DFT results

With r2SCAN+rVV10, we obtain for C<sub>14</sub>H<sub>17</sub>IO<sub>3</sub> in P-1, triclinic a DOS effective mass m<sub>d</sub>* of the conduction band of 10 mₑ, a conduction-band effective DOS at 300 K of 8.1e+20 per cm³, an energy offset of the second conduction band from the first of 0.00 eV, an effective mass (holes) of 15 mₑ, a density of states effective mass of holes of 11 mₑ and a N<sub>v</sub> at 300 K of 9.2e+20 per cm³.
Calculations on C<sub>28</sub>H<sub>34</sub>Cl<sub>4</sub>Cu<sub>2</sub>N<sub>4</sub>O<sub>2</sub> in P1, triclinic with r2SCAN+rVV10 yield a DOS effective mass m<sub>d</sub>* of the conduction band of 14 mₑ, a conduction-band effective DOS at 300 K of 1.3e+21 per cm³, an energy separation to the next conduction band of the same spin of 0.20 eV, a separation between the spin-up and spin-down conduction band minima of 0.03 eV, a density of states effective mass of holes of 10 mₑ and a N<sub>v</sub> at 300 K of 8.3e+20 per cm³.
With r2SCAN+rVV10, we obtain for Cu<sub>4</sub>ZrTe<sub>4</sub> in I-42m, tetragonal a DOS effective mass m<sub>d</sub>* of the conduction band of 1.6 mₑ, a conduction-band effective DOS at 300 K of 5.1e+19 per cm³, an energy offset of the second conduction band from the first of 0.07 eV, an effective mass (holes) of 0.92 mₑ, a density of states effective mass of holes of 2.0 mₑ and a N<sub>v</sub> at 300 K of 7e+19 per cm³.
Calculations on Rb6BrCl5 in C2/m with r2SCAN+rVV10 yield a DOS effective mass m<sub>d</sub>* of the conduction band of 0.42 mₑ, a conduction-band effective DOS at 300 K of 6.8e+18 per cm³, an energy offset of the second conduction band from the first of 1.79 eV, an effective mass (holes) of 12 mₑ, a density of states effective mass of holes of 14 mₑ and a N<sub>v</sub> at 300 K of 1.3e+21 per cm³.
With r2SCAN+rVV10, we obtain for PbDyAgCl<sub>6</sub> in P-31c, trigonal a DOS effective mass m<sub>d</sub>* of the conduction band of 2.0 mₑ, a conduction-band effective DOS at 300 K of 7e+19 per cm³, an energy offset of the second conduction band from the first of 0.10 eV, an effective mass (holes) of 2.1 mₑ, a density of states effective mass of holes of 2.9 mₑ and a N<sub>v</sub> at 300 K of 1.3e+20 per cm³.
With r2SCAN+rVV10, we obtain for FrInP<sub>2</sub>S<sub>7</sub> in C2, monoclinic a DOS effective mass m<sub>d</sub>* of the conduction band of 2.6 mₑ, a conduction-band effective DOS at 300 K of 1.1e+20 per cm³, an energy offset of the second conduction band from the first of 0.52 eV, an effective mass (holes) of 1.7 mₑ, a density of states effective mass of holes of 1.9 mₑ and a N<sub>v</sub> at 300 K of 6.7e+19 per cm³.
With r2SCAN+rVV10, we obtain for C<sub>12</sub>H<sub>11</sub>BrO<sub>4</sub>S in P-1, triclinic a DOS effective mass m<sub>d</sub>* of the conduction band of 3.1 mₑ, a conduction-band effective DOS at 300 K of 1.4e+20 per cm³, an energy offset of the second conduction band from the first of 0.25 eV, an effective mass (holes) of 5.6 mₑ, a density of states effective mass of holes of 5.2 mₑ and a N<sub>v</sub> at 300 K of 3e+20 per cm³.
Calculations on Cs<sub>4</sub>CaCd<sub>3</sub>Cl<sub>12</sub> in Im-3m, cubic with r2SCAN+rVV10 yield a DOS effective mass m<sub>d</sub>* of the conduction band of 0.37 mₑ, a conduction-band effective DOS at 300 K of 5.8e+18 per cm³, an energy offset of the second conduction band from the first of 2.61 eV, an effective mass (holes) of 0.99 mₑ, a density of states effective mass of holes of 0.91 mₑ and a N<sub>v</sub> at 300 K of 2.2e+19 per cm³.
Calculations on Rb<sub>3</sub>VSe<sub>4</sub> in I-43m, cubic with r2SCAN+rVV10 yield a DOS effective mass m<sub>d</sub>* of the conduction band of 2.0 mₑ, a conduction-band effective DOS at 300 K of 7.2e+19 per cm³, an energy offset of the second conduction band from the first of 0.00 eV, an effective mass (holes) of 1.4 mₑ, a density of states effective mass of holes of 2.8 mₑ and a N<sub>v</sub> at 300 K of 1.2e+20 per cm³.
With DFT-r2SCAN, we obtain for BeAl<sub>2</sub>S<sub>4</sub> in I-4, tetragonal a DOS effective mass m<sub>d</sub>* of the conduction band of 0.43 mₑ, a conduction-band effective DOS at 300 K of 7.2e+18 per cm³, an energy offset of the second conduction band from the first of 0.00 eV, an effective mass (holes) of 1.4 mₑ, a density of states effective mass of holes of 6.6 mₑ and a N<sub>v</sub> at 300 K of 4.2e+20 per cm³.
With r2SCAN+rVV10, we obtain for Sc<sub>2</sub>OBr<sub>3</sub> in C2/m, monoclinic a DOS effective mass m<sub>d</sub>* of the conduction band of 2.9 mₑ, a conduction-band effective DOS at 300 K of 1.2e+20 per cm³, an energy offset of the second conduction band from the first of 0.34 eV, an effective mass (holes) of 11 mₑ, a density of states effective mass of holes of 12 mₑ and a N<sub>v</sub> at 300 K of 1.1e+21 per cm³.
Calculations on trilithium niobate in I4/mmm, tetragonal with DFT-r2SCAN yield a DOS effective mass m<sub>d</sub>* of the conduction band of 1.4 mₑ, a conduction-band effective DOS at 300 K of 4.3e+19 per cm³, an energy offset of the second conduction band from the first of 2.12 eV, an effective mass (holes) of 2.0 mₑ, a density of states effective mass of holes of 7.2 mₑ and a N<sub>v</sub> at 300 K of 4.8e+20 per cm³.
Calculations on Rb2CaH2Cl2 in I4/mmm with r2SCAN+rVV10 yield a DOS effective mass m<sub>d</sub>* of the conduction band of 2.1 mₑ, a conduction-band effective DOS at 300 K of 7.7e+19 per cm³, an energy offset of the second conduction band from the first of 0.70 eV, an effective mass (holes) of 7.4 mₑ, a density of states effective mass of holes of 8.7 mₑ and a N<sub>v</sub> at 300 K of 6.5e+20 per cm³.
Calculations on Rb<sub>3</sub>LiPu<sub>2</sub>O<sub>9</sub> in P-3m1, trigonal with DFT-r2SCAN yield a DOS effective mass m<sub>d</sub>* of the conduction band of 7.1 mₑ, a conduction-band effective DOS at 300 K of 4.8e+20 per cm³, an energy separation to the next conduction band of the same spin of 0.00 eV, an effective mass (holes) of 3.0 mₑ, a density of states effective mass of holes of 7.3 mₑ and a N<sub>v</sub> at 300 K of 4.9e+20 per cm³.
Calculations on ErCmS<sub>3</sub> in Cmcm, orthorhombic with DFT-r2SCAN yield a DOS effective mass m<sub>d</sub>* of the conduction band of 0.60 mₑ, a conduction-band effective DOS at 300 K of 1.2e+19 per cm³, an energy separation to the next conduction band of the same spin of 0.63 eV, an effective mass (holes) of 0.73 mₑ, a density of states effective mass of holes of 0.87 mₑ and a N<sub>v</sub> at 300 K of 2e+19 per cm³.
Calculations on Cs<sub>2</sub>AuPS<sub>4</sub> in Pbcm, orthorhombic with r2SCAN+rVV10 yield a DOS effective mass m<sub>d</sub>* of the conduction band of 0.97 mₑ, a conduction-band effective DOS at 300 K of 2.4e+19 per cm³, an energy offset of the second conduction band from the first of 0.00 eV, an effective mass (holes) of 1.9 mₑ, a density of states effective mass of holes of 2.5 mₑ and a N<sub>v</sub> at 300 K of 9.9e+19 per cm³.
With DFT-r2SCAN, we obtain for AgIrF<sub>5</sub> in C2/c, monoclinic a DOS effective mass m<sub>d</sub>* of the conduction band of 21 mₑ, a conduction-band effective DOS at 300 K of 2.3e+21 per cm³, an energy separation to the next conduction band of the same spin of 0.00 eV, an effective mass (holes) of 4.1 mₑ, a density of states effective mass of holes of 4.3 mₑ and a N<sub>v</sub> at 300 K of 2.3e+20 per cm³.
With r2SCAN+rVV10, we obtain for C<sub>15</sub>H<sub>18</sub>NOP in P2<sub>1</sub>, monoclinic a DOS effective mass m<sub>d</sub>* of the conduction band of 6.0 mₑ, a conduction-band effective DOS at 300 K of 3.7e+20 per cm³, an energy offset of the second conduction band from the first of 0.07 eV, an effective mass (holes) of 5.8 mₑ, a density of states effective mass of holes of 4.9 mₑ and a N<sub>v</sub> at 300 K of 2.8e+20 per cm³.
With r2SCAN+rVV10, we obtain for K<sub>2</sub>Mg<sub>3</sub>GeAs<sub>4</sub> in C222, orthorhombic a DOS effective mass m<sub>d</sub>* of the conduction band of 0.72 mₑ, a conduction-band effective DOS at 300 K of 1.5e+19 per cm³, an energy offset of the second conduction band from the first of 1.22 eV, an effective mass (holes) of 0.63 mₑ, a density of states effective mass of holes of 1.3 mₑ and a N<sub>v</sub> at 300 K of 3.8e+19 per cm³.
With DFT-r2SCAN, we obtain for PbTa<sub>4</sub>O<sub>11</sub> in R32, rhombohedral a DOS effective mass m<sub>d</sub>* of the conduction band of 5.7 mₑ, a conduction-band effective DOS at 300 K of 3.4e+20 per cm³, an energy offset of the second conduction band from the first of 0.04 eV, an effective mass (holes) of 4.8 mₑ, a density of states effective mass of holes of 7.3 mₑ and a N<sub>v</sub> at 300 K of 4.9e+20 per cm³.
Calculations on BaMg5As4 in P-3m1 with DFT-r2SCAN yield a DOS effective mass m<sub>d</sub>* of the conduction band of 1.4 mₑ, a conduction-band effective DOS at 300 K of 4.3e+19 per cm³, an energy offset of the second conduction band from the first of 0.56 eV, an effective mass (holes) of 0.39 mₑ, a density of states effective mass of holes of 0.52 mₑ and a N<sub>v</sub> at 300 K of 9.5e+18 per cm³.
Calculations on C16H20CoN14 in P-1 with r2SCAN+rVV10 yield a DOS effective mass m<sub>d</sub>* of the conduction band of 12 mₑ, a conduction-band effective DOS at 300 K of 1e+21 per cm³, an energy separation to the next conduction band of the same spin of 0.40 eV, a separation between the spin-up and spin-down conduction band minima of 0.40 eV, an effective mass (holes) of 27 mₑ and a density of states effective mass of holes of 11 mₑ.
Calculations on C11H9BrN2O2 in P-1 with r2SCAN+rVV10 yield a DOS effective mass m<sub>d</sub>* of the conduction band of 11 mₑ, a conduction-band effective DOS at 300 K of 9.4e+20 per cm³, an energy offset of the second conduction band from the first of 0.00 eV, an effective mass (holes) of 4.9 mₑ, a density of states effective mass of holes of 7.4 mₑ and a N<sub>v</sub> at 300 K of 5.1e+20 per cm³.
Calculations on AgH<sub>3</sub>C<sub>5</sub>O<sub>3</sub>S in P-1, triclinic with DFT-r2SCAN yield a DOS effective mass m<sub>d</sub>* of the conduction band of 5.5 mₑ, a conduction-band effective DOS at 300 K of 3.2e+20 per cm³, an energy offset of the second conduction band from the first of 0.77 eV, an effective mass (holes) of 3.0 mₑ, a density of states effective mass of holes of 3.7 mₑ and a N<sub>v</sub> at 300 K of 1.8e+20 per cm³.